{"compound": "Sc2AuGa2", "space_group": "P4/mbm", "system": "(201) surface, ending in Ga over Sc", "method": "DFT-r2SCAN", "work function [eV]": 4.20}
{"compound": "(ScₓIn₁₋ₓ)₂Ge₂O₇ (x = 0.65)", "space_group": "C2/m", "system": "random alloy", "method": "DFT-r2SCAN", "remark": "The cell didn't keep the structure that is given, since the atoms of one kind of site moved 0.09 Å together, so its values are those of a distorted form", "volume [Å³ per atom]": 12.6}
{"compound": "MgB₉N (10-11)", "space_group": "R-3m", "system": "3 B termination above B", "method": "DFT-r2SCAN", "outer atoms move out from slab middle (B) [Å]": -0.26}
{"compound": "ScMnSi₂", "space_group": "Pbam", "system": "dilute B on the Si site", "method": "DFT-r2SCAN", "heat of solution at saturation [eV]": 1.54, "change of volume [Å³ per solute atom]": -9.9}